First-principles data

Crystal & Symmetry & Case & Functional & Remark & Result \\
\hline
tetragonal LiSrP (lithium strontium phosphide) & #129 & gap: G0W0, wavelength: 589, thickness: 100 & r2SCAN+rVV10 with independent particles and G0W0's gap & - & polarization anisotropy of the absorption onset 0.46 eV; absorption coefficient at 589 nm 6.40 per μm; photovoltaic efficiency limit for an absorber thickness of 100 nm 16.9 %; independent-particle electronic dielectric constant 6.67 \\
tetragonal Ba2Sc2Ge2O & #139 & - & r2SCAN+rVV10 & - & calculated VBM–CBM gap 0.0 eV \\
orthorhombic NaMoO3F & #62 & - & HSE06 & - & volume 14 Å3/atom \\
BaPbAlNbO6 & F-43m & - & HSE06 & - & calculated VBM–CBM gap 4.2 eV \\
D019 Mg0.75Cd0.25 & - & - & r2SCAN & - & crystal density 3.60 g/cm3; energy above the lowest-energy combination of other phases -20 meV atom⁻¹; atomisation energy per atom 1.63 eV/atom; density of states at the Fermi level 0.28 per eV per atom \\
monoclinic AcBO3 & #11 & temperature: 300 & Boltzmann equation in PET-MAD (on a structure that the potential relaxed and DFT didn't) & - & directionally averaged lattice contribution to the thermal conductivity at 300 K (MLFF + BTE) 2.50 W/mK; κL along the highest-κL direction (BTE, MLIP, 300 K) 3.30 W/mK; κL along the lowest-κ direction at 300 K (MLIP, BTE) 1.80 W/mK; highest-to-lowest directional ratio of lattice thermal conductivity κl at 300 K obtained by solving the BTE with a machine learning potential (MLP) 1.81; isotopically pure mean κL at 300 K (MLIP, BTE) 2.50 W/mK; mode-averaged relative phonon linewidth ⟨Γ/ω⟩ (MLFF + BTE, 300 K) 4.4 % \\
tetragonal Cu3VO4 (copper vanadium oxide) & #121 & - & r2SCAN, of the electrons alone, at long wavelengths & - & n_max − n_min 0.079; refractive index n 3.193 \\
tetragonal Ti-Cu-Be compound TiCuBe2 & #123 & - & r2SCAN+rVV10 & the magnetic order is undecided & magnetic moment 0.0 μB per atom \\
cubic Sc-Cu-Al compound ScCu2Al & #225 & - & PBEsol & - & smallest principal value of the phonon-limited resistivity tensor at 300 K 14.11 micro-ohm cm; maximum-to-minimum directional resistivity ratio 1.00; resistivity of a square wire of width 8 nm at 300 K 22.9 micro-ohm cm \\
Cu3VTe3Se & R3m & - & HSE06 & - & calculated VBM–CBM gap 1.1 eV \\
tetragonal ThNCl & #129 & - & r2SCAN & - & enthalpy of formation -2.4 eV/atom \\
BaCdBi2 & I4/mmm & - & r2SCAN+rVV10 & - & plasmonic figure of merit −ε′/ε″ at 633 nm 0.00 \\
hexagonal Y2ZnN2S & #194 & - & GW (G₀W₀@r2SCAN) & - & calculated VBM–CBM gap 3.3 eV \\
tetragonal Na3AsS4 & #114 & - & PBEsol & - & crystal density 2.63 g/cm3 \\
MgHfRh2 & Fm-3m & - & r2SCAN & - & spin polarization P of the electric current (P < 0 for minority spin) 0.0 % \\
orthorhombic Re-Ru-Os compound ReRuOs2 & #25 & - & r2SCAN & - & crystal density 19.76 g/cm3; energy above the lowest-energy combination of other phases 15 meV atom⁻¹; atomisation energy per atom 7.51 eV/atom; density of states at the Fermi level 0.63 per eV per atom \\